First-principles data

r²SCAN+rVV10 run on trigonal GaIn3Se3S (P3m1), -1.5% biaxial strain parallel to (0001) finished: mh* (harmonic average over directions) = 0.311 m_e, strain energy = 3.822 meV per atom, average in-plane stress (tensile positive) = -1.530 GPa